| Formula | Symmetry | Case | Functional | Remark | Result |
|---|---|---|---|---|---|
| Pb2SeTe | Pm | -1.5% biaxial strain in the (010) plane | DFT-PBE | - | harmonic average of the effective mass of holes over crystal directions 0.123 mₑ; average of the two in-plane principal stresses (tension taken as positive) -1.140 GPa |
| CaSc₂ZrO₆ | P4/mmm, tetragonal | - | DFT-PBEsol | doubtful | harmonic average of the effective mass of holes over crystal directions 0.905 mₑ |
| Al₈AsPSb₆ | Amm2, orthorhombic | strained +1.8% in shear between [001] and [100] | DFT-PBEsol | doubtful | harmonic average of the effective mass of holes over crystal directions 0.335 mₑ |
| BaSrZr₂O₆ | P4/mmm, tetragonal | - | r2SCAN+rVV10 | doubtful | harmonic average of the effective mass of holes over crystal directions 1.267 mₑ |
| Pb₂SbTaO₆ | Amm2, orthorhombic | - | DFT (LDA) | - | harmonic average of the effective mass of holes over crystal directions 0.472 mₑ |
| In₂GaAlO₆ | R3, rhombohedral | P = 2 GPa | RPBE | - | harmonic average of the effective mass of holes over crystal directions 1.985 mₑ |
| Lu₂GaScO₆ | P6̄m2, hexagonal | under uniaxial strain of +4.5% in the [11̄00] direction, other dimensions fixed | DFT (LDA) | - | harmonic average of the effective mass of holes over crystal directions 1.341 mₑ; strain energy 19.80 meV/atom; longitudinal stress in uniaxial tension (+) or compression (−) 11.63 GPa |
| Li₃AgBr₄ | R3̄m, rhombohedral | - | DFT-PBEsol | doubtful | harmonic average of the effective mass of holes over crystal directions 1.377 mₑ |